FrK3Br4 (Cmmm) by TM => electron band mass 0.39 m_e
MgMnCu4Si2S8 (Pm) by AM05+U => electron band mass 1.05 m_e
In5GaP4As2 (P3m1) by r²SCAN => electron band mass 0.06 m_e
CaSnTe2 (R-3m) by DFT-LDA => electron band mass 0.18 m_e
LiTaRuSi (F-43m) by r²SCAN => electron band mass 0.35 m_e
K2AlH5 (P4/mmm) by GGA-PBEsol => electron band mass 0.47 m_e
Cs4H4TeSSe2 (Cm) by DFT-LDA => electron band mass 0.35 m_e
KAl2NbO6 (C2/m) by GGA-PBEsol (remark: doubtful) => electron band mass 1.90 m_e
Na2InBiIBr5 (P1) by GGA-PBEsol (remark: doubtful) => electron band mass 0.63 m_e
Pb2BO3Br (P321) by mBEEF => electron band mass 0.88 m_e
CsLiZnO2 (I-4m2) by HLE16 => electron band mass 0.46 m_e
Y2ZnGeO6 (R-3) by DFT-LDA => electron band mass 0.54 m_e